DFT results

compound	system	theory	remark	nuclear quadrupole interaction constant C_Q(¹¹⁵In) [MHz]
amorphous InGaZnO4 of low density (4.75 g/cm³)	In atom (bonded to 4 O; to 5 O without the defect; 2.42 Å from the defect) at an O vacancy (charge +2; the missing O was bonded to 1 In, 1 Ga and 1 Zn; nearest metals In at 2.4 Å, Zn at 2.5 Å, Ga at 3.0 Å, Ga at 3.4 Å and Zn at 3.8 Å)	HSE06 on r²SCAN geometries	such values missed their lab check, which had only other elements; a learned potential made the glass; includes a lasting rearrangement of the glass	415